First-principles data

| Compound | Space group | System | Theory | Result |
|---|---|---|---|---|
| zinc antimonate | P-31m | - | N12 | lowest optical phonon at the zone centre (negative if imaginary) 120.5 cm⁻¹; mean electronic relative permittivity 4.024; long-wavelength refractive index (mean over directions) 2.006; birefringence (extraordinary less ordinary index) -0.162 |
| InAlO3 | R3c | -1% biaxial strain in the (10-10) plane | r2SCAN meta-GGA | lowest optical phonon at the zone centre (negative if imaginary) 150.4 cm⁻¹; mean electronic relative permittivity 3.845; long-wavelength refractive index (mean over directions) 1.961 |
| MnFeCo3Ni3 | Amm2 | - | PET-OMat-S (machine-learned potential) | lowest optical phonon at the zone centre (negative if imaginary) 128.0 cm⁻¹ |
| YbH4As2 | I41/amd | - | MACE-MPA-0 (machine-learned potential) | lowest optical phonon at the zone centre (negative if imaginary) -319.8 cm⁻¹ |
| C4F6 | R-3m | +3% equibiaxial strain in (0001), other strain components zero | r2SCAN+D3(BJ) | lowest optical phonon at the zone centre (negative if imaginary) -38.82 cm⁻¹ |
| C2H6Zn | P21/c | external pressure of 4 GPa | r2SCAN+D3(BJ) | lowest optical phonon at the zone centre (negative if imaginary) 71.31 cm⁻¹ |
| In8O8Te3S | P4/mmm | - | MACE-MPA-0 (machine-learned potential) | lowest optical phonon at the zone centre (negative if imaginary) -128.1 cm⁻¹ |
| In2B3P4Sb | Cm | - | PET-MAD-S 1.6 (machine-learned potential) | lowest optical phonon at the zone centre (negative if imaginary) 60.35 cm⁻¹ |